- Hf4Ni3Zn (space group P4/mmm): DFT-HSE06 formation energy -0.29 eV per atom
- Lu5FeAg4 (space group P4/mmm): DFT-PBEsol formation energy -0.24 eV per atom
- Li2MgCoN2 (space group R3m): DFT-r2SCAN (remark: not the ground state) largest spin moment on one atom 2.455 μB
- Co2PtSiGe (space group Amm2), at 2 GPa: DFT-PBEsol longest distance from Co to its first shell of neighbours 2.789 Å, change in volume -1.105 %
- RnF3 (space group P21/c): PET-MAD-S 1.6+D3(BJ) (machine-learned potential) volume 18.6 Å³ per atom
- SrLu2HfO6 (space group R-3), +1% biaxial strain in the (0001) plane: DFT-HSE06 calculated smallest direct gap 5.508 eV, energy relative to the unstrained cell 2.792 meV/atom, mean in-plane stress, positive in tension 3.060 GPa
- MnRu2Zn (space group R-3m): MACE-MPA-0 (machine-learned potential) bulk modulus 211 GPa
- InGa4AlN6 (space group P3): GFN1-xTB (tight binding) elastic constant C44 36.99 GPa, Poisson's ratio (Hill average) 0.292, Vickers hardness (empirical estimate) 6.940 GPa, longitudinal speed of sound in a polycrystal 5.489 km/s, transverse speed of sound in a polycrystal 2.973 km/s, elastic Debye temperature 415.5 K
- KTlO (space group C2/m), +1.6% uniaxial strain along [100]: GLLB-SC hole mass (harmonic mean over directions) 1.800 m_e
- C8H6O2 (space group P21/c): r²SCAN+D3(BJ) Poisson's ratio (Hill average) 0.262
- AlB2-type vanadium diboride: LAK density of states within about 0.2 eV of the Fermi level 0.388 states/eV per atom, mean Fermi velocity 5.079 10⁵ m/s
- Cu4Rh2NiAl7 (space group C2/m): DFT-r2SCAN density 6.528 g/cm³, mean distance to the nearest neighbour 2.521 Å, lattice constant a 12.84 Å, lattice constant b 4.111 Å, lattice constant c 8.762 Å, β of the conventional cell 128.9 °
- KLiMnCl6 (space group P312): DFT-r2SCAN (remark: doubtful) mean electron effective mass 6.49 electron masses
- LiVBr4 (space group P2/m), spins parallel: rVV10 lattice constant a 6.076 Å, lattice constant b 3.770 Å, lattice constant c 6.553 Å, density 4.177 g/cm³, mean distance to the nearest neighbour 2.583 Å
- CsCuF6 (space group R-3), +1.5% biaxial strain in the (10-10) plane: DFT-HSE06 calculated band gap 2.91 eV
- C10H18Br2N4S2Sn (space group P-1), +2.4% uniaxial strain along [010], other dimensions held: r²SCAN+rVV10 (remark: doubtful: the cells may differ in a second way, such as a distortion that only some of them made, so their differences needn't come from the stated change) hole mass (harmonic mean over directions) 3.693 m_e